Simulation summary

* Fe5Ni3 intermetallic (space group Fmmm, No. 69): r²SCAN + spin-orbit coupling anisotropy constant K 0.67 MJ/m³, MCA energy 0.048 meV per magnetic atom, anisotropy field 0.81 T
* Cr2CoIr5 intermetallic (space group Amm2, No. 38): r²SCAN + spin-orbit coupling anisotropy constant K 4.65 MJ/m³, MCA energy 1.0 meV per magnetic atom
* Mn4Sb3Te (space group P-6m2, No. 187): r²SCAN + spin-orbit coupling anisotropy constant K -1.17 MJ/m³, MCA energy -0.33 meV per magnetic atom
* Fe3Co2Pt3 intermetallic (space group Immm, No. 71): r²SCAN + spin-orbit coupling anisotropy constant K 5.31 MJ/m³, MCA energy 0.70 meV per magnetic atom, anisotropy field 8.5 T